Calculated properties

NaNp2F7 [#12] / r2SCAN / formation energy from the elements -3.87 eV atom⁻¹